First-principles data

K5UBr8 (space group I-4, tetragonal) was studied in r²SCAN+U, where its valence band edge splitting ΔEv between spin channels equals 1.68 eV and its CBM offset between the two spin channels equals 0.77 eV.